First-principles data

- SnSb2S2Te2 (R3m): rev-vdW-DF2 E_form -0.3 eV atom⁻¹
- rhombohedral ScBiFe2O6 (No. 146), spins ferromagnetic: DFT (PBEsol) (remark: doubtful: it includes the strain energy of another functional's geometry) E_form -1.8 eV atom⁻¹
- trigonal TiTaC (No. 156): optB88-vdW (remark: doubtful: it includes the strain energy of another functional's geometry) E_form -0.7 eV atom⁻¹
- monoclinic HfZr2NbO8 (No. 10): DFT (PBEsol) E_form -3.3 eV atom⁻¹
- orthorhombic Ta2NbGe6 (No. 21): PET-OMat-S (machine-learned potential) E_form -0.3 eV atom⁻¹
- tetragonal Rb3MnCu2F9 (No. 123): PBE+U E_form -2.6 eV atom⁻¹
- Na2La2Si3O10 (I4/mmm): MACE-MPA-0 (machine-learned potential) E_form -2.9 eV atom⁻¹
- monoclinic W2TiSi3 (No. 8): WC (remark: doubtful: it includes the strain energy of another functional's geometry) E_form -0.4 eV atom⁻¹
- SiGe (Pmm2): DFT (PBE) E_form 0.0 eV atom⁻¹
- orthorhombic SnSi2O6 (No. 21): DFT (r2SCAN) E_form -2.5 eV atom⁻¹
- Ba2TiTaO6 (Fm-3m): DFT (r2SCAN) (remark: doubtful: it includes the strain energy of another functional's geometry) E_form -3.3 eV atom⁻¹
- rhombohedral Hg2AsBr (No. 160): PBE+D3(BJ) E_form -0.1 eV atom⁻¹